Calculated properties

Q: What does r2SCAN with HSE06 band edges give for an Ag_{Cd} center in tetragonal CdCuAgSiS₄ (I4̄) (growth conditions most conducive to defect formation)?
A: The defect formation energy E^f for a mid-gap Fermi level is 0.02 eV.